First-principles data

When Ga diffusion via vacancies in NiSi (Pnma, no. 62) (Si sublattice, paired with V_Si, lattice parameters b < a < c) is calculated with PBEsol on r²SCAN geometries (remark: not checked against measurements; an upper bound; activation energies built on it missed their lab check), the migration energy along [010] is 1.60 eV, the upper bound on the 3D migration barrier is 1.65 eV and the energy of the highest solute–vacancy exchange transition state above the lowest-energy solute–vacancy pair is 0.59 eV.
When Cu interstitial migration in TiN (Fm3̄m, no. 225) is calculated with RPBE on r²SCAN geometries (remark: not checked against measurements), the migration barrier in all three dimensions is 1.08 eV and the E_sol of Cu at the highest saddle point (μ_Cu = E_bulk) is 8.53 eV.